compound, space group, case, theory, result
indium monotelluride, R-3m, "2D sheet, 3 layers", rVV10, E_vac − E_CBM 4.63 eV
HfTi2GeO8, Immm, "(010) surface plane, 9.7 Å film", DFT (PBEsol), surface energy 1.07 J m-2